Q: What does r2SCAN+rVV10 give for a stack of MoS2, WS2 and WS2 (bottom to top) in AbA CaC AcA stacking (sites lettered from the bottom, anions in capitals, strained to a common lattice) (remark: not checked against measurements)?
A: The electron transfer upward from layer 1 to layer 2 is -2.74 ×10¹² cm⁻² and the electron transfer upward from layer 2 to layer 3 is 0.07 ×10¹² cm⁻².

Task: estimate the r2SCAN+rVV10 result for a stack of MoSe2, WSe2 and WSe2 (bottom to top) in AbA BcB CaC stacking (stacking listed bottom to top, anions in uppercase, layers strained to a common in-plane lattice constant) (remark: not checked against measurements).
Answer: electron transfer upward from layer 1 to layer 2 0.30 ×10¹² cm⁻² and electron transfer upward from layer 2 to layer 3 1.47 ×10¹² cm⁻²